Calculated properties

1. cubic BaSnO$_3$(100)/monoclinic Ga$_2$O$_3$(100): r2SCAN+rVV10 with HSE06 band edges valence offset (film less substrate) 0.442 eV, conduction offset (film less substrate) -1.14 eV
2. In0.375Al0.625P0.9375Sb0.0625/Hg0.3125Zn0.6875S0.4375Te0.5625 on In0.3125Ga0.6875As(110): HSE06 with spin–orbit coupling hole barrier from the first layer into the second -0.253 eV, calculated first layer's gap 1.83 eV, calculated second layer's gap 1.18 eV